* amorphous HfTiBiOx (Hf:Ti:Bi = 56:33:11): r2SCAN+rVV10 (remark: a learned potential made the glass) density 7.712 g cm⁻³, modulus of elasticity 131 GPa, average cation CN 6.14, mean bond length 2.083 angstrom, formation energy per atom -3.37 eV/atom
* amorphous Ge–As–Te–S (27 at.% Ge, 15 at.% As, 28 at.% Te and 30 at.% S): r2SCAN+rVV10 (remark: a learned potential made the glass) density 4.292 g cm⁻³, modulus of elasticity 21.3 GPa, mean coordination number 2.69, mean bond length 2.451 angstrom, formation energy per atom -0.0691 eV/atom
* amorphous ZnWGeOx (Zn:W:Ge = 68:20:12): r2SCAN+rVV10 (remark: a learned potential made the glass) density 5.873 g cm⁻³, modulus of elasticity 72.5 GPa, average cation CN 4.55, mean bond length 1.938 angstrom, formation energy per atom -1.83 eV/atom
* amorphous Sb20Ge16Te64: r2SCAN+rVV10 (remark: a learned potential made the glass) density 5.694 g cm⁻³, modulus of elasticity 22.1 GPa, mean coordination number 2.68, mean bond length 2.809 angstrom, formation energy per atom 0.0284 eV/atom
* amorphous Si-Al-O-N (cation ratio Si:Al = 52:48, N/(N+O) = 0.3): r2SCAN+rVV10 (remark: a learned potential made the glass) density 2.903 g cm⁻³, modulus of elasticity 146 GPa, average cation CN 4.16, mean bond length 1.753 angstrom, formation energy per atom -2.45 eV/atom
* amorphous HfTiLaOx (Hf:Ti:La = 56:33:11): r2SCAN+rVV10 (remark: a learned potential made the glass) density 7.372 g cm⁻³, modulus of elasticity 130 GPa, average cation CN 6.27, mean bond length 2.120 angstrom, formation energy per atom -3.62 eV/atom
* amorphous Ni–W–B (66 at.% Ni, 19 at.% W and 15 at.% B): r²SCAN (remark: a learned potential made the glass) density 11.53 g cm⁻³, mean coordination number 12.1, mean bond length 2.474 angstrom, formation energy per atom 0.0150 eV/atom
* amorphous ZnGeWGaOx (Zn:Ge:W:Ga = 45:30:20:5): r2SCAN+rVV10 (remark: a learned potential made the glass) density 5.350 g cm⁻³, modulus of elasticity 61.4 GPa, average cation CN 4.48, mean bond length 1.882 angstrom, formation energy per atom -1.85 eV/atom
* amorphous Co37Fe29B24Ta10: r²SCAN (remark: a learned potential made the glass) density 9.308 g cm⁻³, mean coordination number 12.1, mean bond length 2.462 angstrom, formation energy per atom -0.0383 eV/atom
* amorphous Si-La-O-N (cation ratio Si:La = 75:25, N/(N+O) = 0.25): r2SCAN+rVV10 (remark: a learned potential made the glass) density 3.757 g cm⁻³, modulus of elasticity 94.6 GPa, average cation CN 4.76, mean bond length 1.995 angstrom, formation energy per atom -2.67 eV/atom
* amorphous BSiNaOx (B:Si:Na = 43:32:25): r2SCAN+rVV10 (remark: a learned potential made the glass) density 2.196 g cm⁻³, modulus of elasticity 40.3 GPa, average cation CN 3.95, mean bond length 1.810 angstrom, formation energy per atom -2.65 eV/atom
* amorphous AlSiOx (Al:Si = 57:43): a learned potential density 2.573 g cm⁻³, number density n 76.63 atoms/nm³, average cation coordination 4.201
* amorphous Si52B24Y24 oxide: r2SCAN+rVV10 (remark: a learned potential made the glass) density 2.989 g cm⁻³, modulus of elasticity 64.5 GPa, average cation CN 4.34, mean bond length 1.825 angstrom, formation energy per atom -3.07 eV/atom
* amorphous Ge–Te–Se (5 at.% Ge, 20 at.% Te and 75 at.% Se): r2SCAN+rVV10 (remark: a learned potential made the glass) density 4.585 g cm⁻³, modulus of elasticity 14.1 GPa, mean coordination number 2.15, mean bond length 2.463 angstrom, formation energy per atom 0.0542 eV/atom
* amorphous Fe43Co34B15Ta8: r²SCAN (remark: a learned potential made the glass) density 9.049 g cm⁻³, mean coordination number 12.2, mean bond length 2.504 angstrom, formation energy per atom 0.0160 eV/atom
* amorphous ZnGeWGaOx (Zn:Ge:W:Ga = 38:30:20:12): r2SCAN+rVV10 (remark: a learned potential made the glass) density 5.361 g cm⁻³, modulus of elasticity 66.4 GPa, average cation CN 4.51, mean bond length 1.878 angstrom, formation energy per atom -1.86 eV/atom